DFT results

crystal; space group; case; theory; remark; result
Be2Hg8Se6Te3S; C2; -; OFR2; doubtful: it includes the strain energy of another functional's geometry; energy of mixing from BeHg4Se3Te2 and BeHg4Se3S2 in the Imm2 structure 7.690 meV/atom
cubic CaF2; -; calcium-site bismuth, 1 in 8; GGA-PBEsol; -; substitution energy 8.0 eV
MnNi2Zn; Fm-3m; (110) slab, 8.0 Å film; GGA-PBEsol; -; net moment 1.1 μB per atom
ordered Ga0.875Al0.125Se; P3m1; neutral gallium-site vacancy (site 7 of 7), 48-atom cell; SCAN+rVV10; -; "calculated widest gap near the Fermi level 0.428 eV; calculated gap between filled and empty levels 0.000 eV"
Hf6CoPd2; Amm2; -; BEEF-vdW; doubtful: it includes the strain energy of another functional's geometry; energy of formation -0.3 eV per atom
Zr5In3; -; film, in (110) orientation,, about 8 Å thick ({101} on the underlying tetragonal axes); vdW-DF; -; density of states within about 0.2 eV of the Fermi level 1.242 states/eV per atom
FeCo5; P-62m; -; HSE06 hybrid DFT; doubtful: the cells may be in different spin or electronic states, so their differences needn't come from the stated change; net moment 2.0 μB per atom
ordered Sn0.5GeSi1.5N4; Imm2; neutral silicon-site vacancy (4-fold site), 28-atom cell, from the pure elements; N12; doubtful: it includes the strain energy of another functional's geometry; defect formation energy 7.2 eV